O vacancy near the amorphous Al2O3/amorphous SiO2 interface, interface 1, depth 5.2 Å into a-Al2O3, 4 aluminum neighbors by hybrid DFT (HSE06) (remark: one site in one model; a metastable level; the glass itself may hold the carrier; not converged with the cell's size; this method missed its lab check) => transition level above valence band of amorphous Al2O3 (-1/-2) 4.76 eV, transition level below conduction band of amorphous Al2O3 (-1/-2) 0.67 eV, transition level above valence band of amorphous SiO2 (-1/-2) 5.28 eV, transition level below conduction band of amorphous SiO2 (-1/-2) 2.19 eV
amorphous InGaZnO4 of low density (4.75 g/cm³), H atom (neighbours Ga at 1.61 Å (which has 3 O), Zn at 1.74 Å (3 O); nearest O at 2.77 and 2.81 Å) at an O vacancy holding one H (charge 0; as H on metal; the missing O was bonded to 1 Ga and 3 Zn; nearest metals Ga at 1.6 Å, Zn at 1.8 Å, Zn at 2.2 Å, Zn at 3.7 Å and Zn at 3.8 Å) by DFT (r2SCAN) (remark: a learned potential made the glass; this form is never the stable one in HSE06) => net s spin on the atom (in its PAW sphere) 0.001 electrons
the reaction cyclo[CCHCHCHCH]* → cyclo[CCCHCHCH]* + H* on Ni/Si-terminated NiSi(111) precovered with 13.0 Si per nm², 1.16 nm² cell by rev-vdW-DF2 => C-H distance in the transition state (breaking bond) 1.57 Å, magnitude of the transition state's imaginary frequency (rigid slab) 1309 cm-1, net Bader charge on the adsorbate in the transition state -1.83 e, zero-point correction to the forward barrier -0.19 eV
low-density amorphous SiO2, one CO2 molecule, at the top of the barrier for crossing a ring of 9 Si and 9 O at one periodic cell's bottleneck, centred 2.34 Å from the nearest atom of the undisturbed structure, closest gas–glass contact C–O 2.56 Å by r2SCAN+rVV10 (remark: the glass is a bond-switching model) => harmonic wavenumber of the guest with the glass held still (7th highest mode) 100 cm-1, harmonic wavenumber of the guest with the glass held still (8th highest mode) 80 cm-1
polar orthorhombic (Pca21) ZrO2 with Ge on 6.25% of the cation sites, with the dopants filling adjacent cation planes in turn, normal to the polar phase's b axis, stress-free, Zr30Ge2O64 cell by r2SCAN+rVV10 (remark: not checked against measurements) => mean optical permittivity 4.99
Y- and F-doped o-ZrO2 (Pca2₁), Y on 12.5% of cation sites and F on 6.25% of anion sites, zero stress, single Zr28Y4O60F4 SQS, homogeneous polarization switching via Pbcm, O ions crossing the cation planes by r2SCAN+rVV10 => mean travel of the anions relative to the cations 0.726 Å, effective charge of an anion over its travel -1.88 e
wet-etch step in which aqueous OH⁻ breaks the Si-H bond of SiGe (modeled as the cluster SiH2(GeH3)-H), 3 additional explicit H₂O, etchant at 1 mol L⁻¹, associative reaction path by LC-ωPBE-D3(BJ)/SMD//B3LYP-D4 (remark: this method missed its lab check; in ωB97M-V/SMD it lies below a neighboring minimum, so is no barrier from that side) => Gibbs energy of the third transition state relative to the separated reactants (H transfer, 25 °C) 59.6 kJ/mol
amorphous In-Ga-Zn oxide (In:Ga:Zn = 2:3:1), In atom (neighbours O at 2.03, 2.09, 2.11, 2.13 and 2.43 Å; nearest metal Ga at 3.14 Å; 2.42 Å from the defect) at an O vacancy (charge +1; the missing O was bonded to 2 In, 1 Ga and 1 Zn; nearest metals Zn at 1.6 Å, In at 1.9 Å, In at 2.4 Å, Ga at 2.6 Å and Ga at 3.7 Å) by DFT (r2SCAN) (remark: not checked against measurements; a learned potential made the glass; it may ionize in a larger cell; this method's Ga and In couplings were 30 to 70% too small in two measured radicals; the isotropic part lacks core polarization; this form is never the stable one in HSE06) => isotropic ¹¹⁵In hyperfine coupling 88.0 MHz, principal ¹¹⁵In hyperfine value (smallest in size) 87.1 MHz, principal ¹¹⁵In hyperfine value (middle in size) 88.0 MHz, principal ¹¹⁵In hyperfine value (largest in size) 89.0 MHz
gaseous SiH2(NHMe2), name: (dimethylamine)dihydridosilicon by ωB97M-V without VV10//ωB97X-D3(BJ) => dipole moment 5.29 D
amorphous InGaZnO_x (In/Ga/Zn molar ratio 1/3/2), Ga atom (bonded to 5 O; 2.86 Å from the defect) at interstitial H (charge -1; as H on metal; nearest metals Zn at 1.6 Å, Ga at 2.2 Å, Zn at 2.7 Å, Ga at 2.9 Å and In at 3.0 Å) by DFT (r2SCAN) (remark: not checked against measurements; a learned potential made the glass; usually not the lowest form at this charge; without the cell's charged background, about 0.2 eV higher per unit of positive charge; with the core hole its sign may differ) => initial-state Ga 1s binding-energy shift (relative to its element's mean in the defect-free film) -0.46 eV, initial-state Ga 1s binding-energy shift (relative to the same atom without the defect) 0.12 eV
SiO2-on-silicon system with (110) substrate orientation, Si atom (bonded to 1 O at 1.65 Å and 3 Si at 2.35 to 2.39 Å; 1.0 Å into the Si from the interface) in a stack by HSE06 ΔSCF (remark: atoms' shifts narrowly missed their lab check; one small model of the interface; the frozen core made Si's shifts 12% too large in test molecules) => core-level Si 2p binding-energy shift (relative to the mean line inside the Si) 0.83 eV
gas-phase dissociative electron attachment e⁻ + SiF3(OSiMe3) → SiF3⁻ + OSiMe3 by B2GP-PLYP-D3(BJ)//ωB97X-D3(BJ) (remark: not checked against measurements) => thermochemical threshold energy at 0 K 4.00 eV